DFT results

Compound, Symmetry, Theory, Result
PrRuC₂, "Amm2, no. 38", "PBEsol, Reuss's bound at 300 K", PBEsol Reuss bulk modulus KR at room temperature 145 GPa
YRh₄Be₆, "P6̄m2, no. 187", "r²SCAN, harmonic", "frequency of the lowest-lying optic mode at the Brillouin-zone centre (r²SCAN, imaginary taken as negative) -189 cm⁻¹; highest zone-centre mode frequency from r²SCAN, neglecting LO–TO splitting 579 cm⁻¹; r2SCAN frequency of the softest cell-doubling mode (imaginary shown as negative) -147 cm⁻¹; wavenumber of the largest imaginary mode at the r²SCAN level (written as negative, 0 if absent) -189 cm⁻¹; phonon cutoff frequency from r2SCAN 579 cm⁻¹"
Ra₂BiF₇, "Cm, no. 8", r2SCAN, E_form -3.47 eV atom⁻¹
PbTiF₆, "R3̄, no. 148", r2SCAN, average volume per atom 13.0 Å³ per atom